DFT results

## B2 cobalt monoaluminide, +1.5% [001]/[110] shear strain
AM05 results
remark: without LO-TO splitting
highest-frequency Γ mode without LO–TO splitting: 357 cm⁻¹

## SrMgSe₄ in I222, #23
MACE-MPA-0 (machine-learned potential) results
remark: without LO-TO splitting
highest-frequency Γ mode without LO–TO splitting: 235 cm⁻¹